compound & symmetry & system & method & remark & κ_lat at 300 K with the defects modeled as pure mass disorder [W/m·K] \\
\hline
4H-SiC & P63mc & Mo on Si's site, 4H polytype, quasi-cubic (k) Si site, charge +2, no free-carrier scattering, 1e20 defects/cm³, averaged over directions & r2SCAN + T-matrix and Boltzmann transport & this method missed its lab check on dopants that give free carriers & 192 \\